Formula & Symmetry & Case & Functional & Remark & Result \\
\hline
RbKH₂S₂O₆ & P1 & under uniaxial strain of +3% in the [001] direction & PET-OMAD-S (machine-learned potential) & - & atomic volume 14.6 Å³/atom \\
SrPtSbAs & P1̄ & - & PET-OMAD-S (machine-learned potential) & - & G_VRH 21.50 GPa; isotropic Young's modulus in the Voigt–Reuss–Hill (VRH) scheme 58.80 GPa; ω_max(Γ) of the simulation cell 206.0 cm^-1; ΔE relative to the Amm2 configuration -3.818 meV/atom; polycrystalline Poisson's ratio ν (Hill average) 0.368; longitudinal acoustic velocity (polycrystalline average) 3.514 km/s \\
2H-tungsten(IV) telluride & - & 4 GPa & r²SCAN+rVV10 & - & relative volume change -7.709 % \\
Fe₂Pd₃Ni₃ & Pmmm & - & MACE-MPA-0 (machine-learned potential) & - & atomic volume 13.1 Å³/atom \\
Cu₂Ga₂STe₃ & P1 & P1 ordering, 50% unlike pairs & DFT-PBEsol & - & atomic volume 24.5 Å³/atom \\
AuSbO₂ & R3̄m & - & MACE-MPA-0 (machine-learned potential) & - & lowest Γ-point phonon frequency excluding acoustic modes (imaginary reported as negative) -104.3 cm^-1 \\
ZrAg₅ & P4/mmm & - & EAM (force field) & without LO-TO splitting & ω_max(Γ) 191 cm^-1 \\
Li₄PtO₄ & I4/m & - & DFT (r2SCAN) & - & DOS near EF (about ±0.2 eV) 0.811 states/eV per atom \\